Task: estimate the r2SCAN (Freysoldt) result for Sn–VO pair (threefold O site) in HfO2 at Δμ(O) = −3 eV.
Answer: trap depth of the first electron 2.06 eV, E_rel (first electron) 1.53 eV, U parameter of the defect centre -0.531 eV and E_bind 0.379 eV